Calculated properties

Ti2IrGa3 (P63/mmc) by r2SCAN meta-GGA => rigidity modulus 90 GPa, Young's modulus of elasticity 227 GPa
orthorhombic Zr7Pt10 (Cmce) by r2SCAN meta-GGA => computed electronic band gap 0.0 eV
rhombohedral Mg3WO6 (R-3) by r2SCAN+U => magnetic moment 0.0 μB/atom
tetragonal LiTi2Al3 (P4/mmm) by r2SCAN meta-GGA => magnetic moment 0.0 μB/atom
monoclinic NbWS4 (Pm) by r2SCAN+D4 => density ρ 5.95 g/cm3, signed distance to the hull of all other phases (positive above) 14 meV atom⁻¹, density of states at the Fermi level 0.36 per eV per atom
tetragonal Ag2BeSiS4 (I-4) by HSE06 hybrid DFT => formation energy from the elements -0.7 eV atom⁻¹
orthorhombic Mg4NiPb (Immm), (010) slab, no spin by r2SCAN meta-GGA => specific surface energy 0.6 J m⁻²
triclinic Rb7Na4CaCe4F24 (P1) by r2SCAN+U => formation energy from the elements -3.5 eV atom⁻¹
RbK2ScV2O8 (P-3m1) by r2SCAN meta-GGA => volume per atom 16 Å³ per atom
meisserite (Na5UO2(HSO4)(SO4)3·H2O) by r2SCAN+rVV10 => compression modulus 41 GPa
Hf5Si4 (P41212), interstitial N by r2SCAN meta-GGA => binding energy for single-N insertion 1.33 eV, volume occupied by a single inserted N atom 5.6 Å^3, net cell magnetic moment change ΔM for one added N atom 0.00 μ_B
tetragonal Zn2SiS4 (I-4) by r2SCAN+rVV10 => formation energy from the elements -0.9 eV atom⁻¹
ZrCuAu (I4mm), neutral Zr vacancy, Zr-rich by r2SCAN meta-GGA => E_form 2.0 eV
NbVO4 (Pbcn) by HSE06 hybrid DFT => magnetic moment 0.2 μB/atom
tetragonal Cu32Hg15MnO64 (I-4) by r2SCAN+U => density ρ 8.25 g/cm3, signed distance to the hull of all other phases (positive above) 74 meV atom⁻¹
Ti2MoGe6 (C222) by r2SCAN meta-GGA => magnetic moment 0.0 μB/atom